DFT results

1. Hg$_3$W$_8$S$_{16}$ [No. 164]: r²SCAN magnetic moment per atom 0.00 Bohr magnetons per atom